4H-Ge (P63/mmc), (0001) surface, 20.0 Å film, hydrogen-capped | optB88-vdW (remark: doubtful: it includes the strain energy of another functional's geometry) | excess energy per unit surface area vs. the bulk and free H₂ molecules: 0.412 J/m²
SiGe (Pmm2), (010) surface, 5.9 Å film, hydrogen-capped | SevenNet-l3i5 (machine-learned potential) | excess energy per unit surface area vs. the bulk and free H₂ molecules: 0.298 J/m²